First-principles data

## TiNb2B2 in P4/mbm
GGA-PBEsol results
volume per atom: 12 Å^3/atom

## Fe$_2$PtPdNi$_2$ in P4/mmm, no. 123
HISS results
calculated VBM–CBM gap: 0.0 eV

## RuPt$_2$Ni$_2$Al$_5$ in P4mm, no. 99, $\mathrm{Sn_{Al}}$ (site 2 of 5), 20% Sn substitution
v2-sregTM results
average DOS within approximately ±0.4 eV of the Fermi level: 0.398 states/eV per atom

## Fe$_2$Co$_5$Ni in I4/mmm, no. 139
PBEsol+DMFT results
highest long-lived on-site d-electron moment in the paramagnetic (PM) phase: 2.079 Bohr magnetons
instantaneous d-shell moment (maximum over sites): 2.508 Bohr magnetons

## ScFeC$_2$ in P4/nmm, no. 129, (100) face, d$_{slab}$ = 9.9 Å
GGA-PBEsol results
calculated VBM–CBM gap: 0.0 eV

## Y$_3$AgAl$_3$Ge$_2$ in P$\bar{6}$2m, no. 189, (10$\bar{1}$0) face, d$_{slab}$ = 18.1 Å
BEEF-vdW results
remark: doubtful: it includes the strain energy of another functional's geometry
surface energy σ: 1.1 J m⁻²

## discandium carbide (Sc$_2$C) in P$\bar{3}$m1, no. 164, $\mathrm{Cd_{Sc}}$, substitution level 1/18
r²SCAN results
unit cell dimension a: 3.323 angstrom
cell parameter along the c axis: 5.614 angstrom
mean dopant–neighbour distance over the 3 closest atoms: 2.499 angstrom
relative change in volume per atom: -0.798 %

## NbW2MoCo8 in P-4m2
PBEsol+DMFT results
highest long-lived on-site d-electron moment in the paramagnetic (PM) phase: 0.361 Bohr magnetons
instantaneous d-shell moment (maximum over sites): 1.794 Bohr magnetons

## D019 WIr$_3$, $\mathrm{Cu_{Ir}}$, substitution level 1/18
HSE12s results
average DOS within approximately ±0.4 eV of the Fermi level: 0.448 states/eV per atom

## Pb$_2$GeBr$_6$ in P$\bar{3}$1m, no. 162, sheet, 4L
rVV10 results
EA: 4.6 eV

## CaBi$_2$O$_4$ in Fdd2, no. 43, (010) face, d$_{slab}$ = 8.9 Å
HISS+SOC results
calculated VBM–CBM gap: 3.3 eV

## FePd3Au in C2/c, (001) surface, 6.7 Å film
r²SCAN results
work function Φ: 5.0 eV